Formula  Space group  Case  Functional  Remark  Result
rhombohedral BaTiO3  R3m  interstitial Co  DD-RSH-CAM  a lower state may be missing; less sure for a partly filled d or f shell; an unsure finite-size correction; the carriers may be the host's own; a charge may not be stable; this method missed its lab check  transition level above valence band (+5/+3) 0.99 eV; transition level below conduction band (+5/+3) 4.20 eV
an extra Tl atom in amorphous Al2O3  -  mean over cells' lowest sites  DD-PBE0 on r2SCAN geometries  not checked against measurements; a learned potential made the glass  transition level above valence band (+3/+1) 2.16 eV
theta-Al2O3  -  N_{O}-N_{O} associate, most favourable atomic arrangement for each defect charge  HSE06  the pair may not be bound; its two charges lie on unlike sites or axes; not checked against measurements  transition level above valence band (0/-2) 3.96 eV; pressure coefficient of the transition level's height above the valence band (0/-2) 13 meV/GPa; pressure coefficient of the transition level's depth below the conduction band (0/-2) 33 meV/GPa
HfO2  Pca21, orthorhombic  Ta_{Hf}-Y_{Hf} associate, most favourable atomic arrangement for each defect charge  HSE06  not checked against measurements  transition level above valence band (+1/0) 0.45 eV; pressure coefficient of the transition level's height above the valence band (+1/0) -4 meV/GPa; pressure coefficient of the transition level's depth below the conduction band (+1/0) 12 meV/GPa
ordered Sc0.125Al0.875N  Cm, monoclinic  vanadium-on-Sc substitution, chemically ordered alloy  r2SCAN with HSE06 band edges  less sure for a partly filled d or f shell; the host's gap may be too narrow; this method missed its lab check  transition level above valence band (+2/+1) 2.02 eV; transition level below conduction band (+2/+1) 3.32 eV; transition level above valence band (+1/0) 2.88 eV; transition level below conduction band (+1/0) 2.47 eV; transition level above valence band (0/-1) 5.02 eV; transition level below conduction band (0/-1) 0.32 eV
Mg3CdTe4  P-43m  Rh on Cd's site, an ordered alloy  r2SCAN+rVV10 with HSE06 band edges  spin-orbit coupling matters here, and is left out; less sure for a partly filled d or f shell; a charge may not be stable; the host's gap may be too narrow  transition level above valence band (+2/+1) 0.10 eV; transition level below conduction band (+2/+1) 2.65 eV
self-trapped holes (a peroxide at charge +2) in amorphous In-Ga-Zn oxide (In:Ga:Zn = 2:1:2)  -  localized on atoms a few Å from an O site at the valence-band maximum, starting distances O–Zn 1.91 and 1.95 Å, O–In 2.04 Å, O–Zn 2.22 Å  DD-PBE0  a learned potential made the glass; not checked against measurements, and a related check on crystals missed; one site in one model  transition level above valence band (+2/0) 1.24 eV
argutite (GeO2)  -  Al_{Ge}-Ga_{Ge} associate, most favourable atomic arrangement for each defect charge  HSEsol  the pair may not be bound; not checked against measurements  transition level above valence band (-1/-2) 0.78 eV; pressure coefficient of the transition level's height above the valence band (-1/-2) 4 meV/GPa; pressure coefficient of the transition level's depth below the conduction band (-1/-2) 48 meV/GPa
CdTe  -  V_{Cd}-H_{i} associate, most favourable atomic arrangement for each defect charge  r2SCAN  one charge would lose its carrier to a band; not checked against measurements  transition level above valence band (+1/-1) -0.02 eV; pressure coefficient of the transition level's height above the valence band (+1/-1) -85 meV/GPa; pressure coefficient of the transition level's depth below the conduction band (+1/-1) 164 meV/GPa
AlN  -  Li_{Al}-Li_{Al} associate, most favourable atomic arrangement for each defect charge  HSE06  the spin is unsure; the pair may not be bound; its two charges lie on unlike sites or axes; not checked against measurements  transition level above valence band (-1/-2) 1.71 eV; pressure coefficient of the transition level's height above the valence band (-1/-2) -8 meV/GPa; pressure coefficient of the transition level's depth below the conduction band (-1/-2) 51 meV/GPa
Si on Se's site in free-standing monolayer 1T-HfSe2  -  -  dielectric-dependent range-separated hybrid r2SCAN  such values missed their lab check  transition level above valence band (-1/-2) 1.56 eV; transition level below conduction band (-1/-2) 0.50 eV; transition level relative to the vacuum level (-1/-2) -4.94 eV
added Ag atom in a-GeSe2  -  lowest-energy site per supercell, averaged over supercells  DD-PBE0 on r2SCAN geometries  not checked against measurements; a learned potential made the glass; the guest binds to a flaw of the glass in some cells; a charge between them is left out, as it didn't stay on the guest  transition level above valence band (+1/-1) 0.91 eV
ordered ZnSe0.25S0.75  P-43m, cubic  Sb_{S}, chemically ordered alloy  r2SCAN with HSE06 band edges  a charge may not be stable; may be too deep; the host's gap may be too narrow; this method missed its lab check  transition level above valence band (+2/+1) 0.14 eV; transition level below conduction band (+2/+1) 2.89 eV
ordered In0.25Al0.75P  P-43m, cubic  B_{i}, chemically ordered alloy  DD-RSH-CAM  a lower state may be missing; a charge may not be stable; this method missed its lab check  transition level above valence band (+1/0) 1.82 eV; transition level below conduction band (+1/0) 0.73 eV; transition level above valence band (0/-1) 2.00 eV; transition level below conduction band (0/-1) 0.55 eV
HfZrO4  Cmmm  Ba on Hf's site  r2SCAN with HSE06 band edges + a polaron self-interaction correction  the host's gap may be too narrow; the carriers probably lie mostly on the host's atoms  transition level above valence band (-1/-2) 1.02 eV; transition level below conduction band (-1/-2) 4.28 eV
MgAl2O4 spinel  Fd-3m  interstitial Pd  HSE06  a lower state may be missing; less sure for a partly filled d or f shell; the host's gap may be too narrow; this method missed its lab check  transition level above valence band (0/-2) 6.37 eV; transition level below conduction band (0/-2) 0.81 eV
MgZn7Se8  F-43m  Pb on Zn's site, an ordered alloy, on the 4b site with 4 Se neighbours at a mean 2.47 Å  HSE06  spin-orbit coupling matters here, and is left out; the host's gap may be too narrow  transition level above valence band (+2/+1) 0.42 eV; transition level below conduction band (+2/+1) 2.07 eV; transition level above valence band (+1/0) 1.00 eV; transition level below conduction band (+1/0) 1.49 eV
C_S defect in freestanding single-layer 2H-MoS2 at +4% biaxial strain  -  -  dielectric-dependent range-separated hybrid r2SCAN  such values missed their lab check  transition level above valence band (0/-1) 1.55 eV; transition level below conduction band (0/-1) 0.21 eV; transition level relative to the vacuum level (0/-1) -4.82 eV
β-Si3N4  -  Al_{Si}-C_{Si} associate, total spin moment of 1 μB in the 0 charge state and 0 μB in the -1 charge state, with a metastable structure in the 0 charge state  HSE06  -  transition level above valence band (0/-1) 0.85 eV; transition level below conduction band (0/-1) 4.92 eV
cubic Sc2O3  -  Al_{Sc}-N_{O} associate, most favourable atomic arrangement for each defect charge  r2SCAN  its two charges lie on unlike sites or axes; not checked against measurements  transition level above valence band (+2/0) 1.24 eV; pressure coefficient of the transition level's height above the valence band (+2/0) -17 meV/GPa; pressure coefficient of the transition level's depth below the conduction band (+2/0) 25 meV/GPa
adsorbed Cl atom on suspended monolayer GeSe with the puckered, black-phosphorus-like structure  -  -  r2SCAN+rVV10  one charge is never the lowest in HSE06 (negative U); such values missed their lab check  transition level above valence band (+1/0) 0.39 eV; transition level below conduction band (+1/0) 1.22 eV; transition level relative to the vacuum level (+1/0) -4.60 eV; transition level above valence band (0/-1) 0.52 eV; transition level below conduction band (0/-1) 1.09 eV; transition level relative to the vacuum level (0/-1) -4.47 eV
Si2CN4  Aea2, orthorhombic  P_{i}  r2SCAN with HSE06 band edges  a lower state may be missing; an unsure finite-size correction; a charge may not be stable; the host's gap may be too narrow  transition level above valence band (+3/+2) 0.80 eV; transition level below conduction band (+3/+2) 4.98 eV; transition level above valence band (+2/+1) 0.88 eV; transition level below conduction band (+2/+1) 4.90 eV
alpha-aluminium trifluoride  R-3c, no. 167  Bi replacing Al  HSE06  spin-orbit coupling matters here, and is left out; a charge may not be stable; the host's gap may be too narrow  transition level above valence band (0/-1) 9.18 eV; transition level below conduction band (0/-1) 1.36 eV; transition level above valence band (-1/-2) 9.30 eV; transition level below conduction band (-1/-2) 1.25 eV
quartz (SiO2)  P3221, trigonal  P_{Si}-V_{Si} associate, net spin moment: 2 μB for charge +1, 1 μB for charge 0  r2SCAN  this method missed its lab check  transition level above valence band (+1/0) 1.64 eV; transition level below conduction band (+1/0) 4.97 eV